Computed values

Formula & System & Theory & Remark & Result \\
\hline
hydroxylated (101) surface of α-cristobalite SiO2, 4.9 OH nm⁻², all single silanols & reaction O-SiH2Me* + O3 → O-SiHMe(OOOH)* (oxidant's insertion; following O-H* + SiH3Me → O-SiH2Me* + H2; the grafted Si is bonded to one O of the surface), 1.63 nm² cell & r2SCAN+rVV10 & - & zero-point correction to the activation barrier (from the adsorbed state) -0.07 eV; zero-point correction to the transition-state energy (relative to the separated reactants) -0.03 eV; zero-point correction to the adsorption energy before reaction 0.03 eV; zero-point correction to the reaction energy (from the separated reactants to the product) 0.19 eV \\
β-Si3N4(0001) surface terminated with 6.0 F and 6.0 NH per nm² & ligand transfer F* + AlCl3 → Cl* + AlFCl2, which hands Cl to a top Si atom (originally bonded to 3 N and 1 F), 1.50 nm² cell & r2SCAN+rVV10 & the saddle covers only part of the step; the saddle may be that of another motion & zero-point correction to the activation barrier (from the adsorbed state) -0.02 eV; zero-point correction to the transition-state energy (relative to the separated reactants) 0.01 eV \\
otherwise clean Ge(001)-(2×1) surface & reaction AlCl2* → AlCl* + Cl* (decomposition of an adsorbed fragment; the group's Cl moves to a surface Ge atom that is bonded to its site, and its Al atom bonds to a surface Ge atom that is two bonds from its site) at neighbouring atoms of two dimers in one row (Ge-AlCl2 and Ge-Cl), 2.56 nm² cell & r2SCAN+rVV10 & the surface rearranged as it relaxed & zero-point correction to the activation barrier -0.01 eV \\
otherwise H-covered AlN(0001) & reaction H2O(g) + C2H5* → OH* + C2H6(g) (exchange with a surface group; the molecule's H atom bonds to the surface group's C atom, and the rest of the molecule stays on the surface) at a surface Al atom, H on three top atoms in four, a neighbouring Al bears H, 1.00 nm² cell & r2SCAN+rVV10 & the surface rearranged as it relaxed & zero-point correction to the activation barrier (from the adsorbed state) -0.10 eV; zero-point correction to the transition-state energy (relative to the separated reactants) 0.00 eV; zero-point correction to the adsorption energy before reaction 0.11 eV; zero-point correction to the reaction energy (from the separated reactants to the separated products) 0.10 eV \\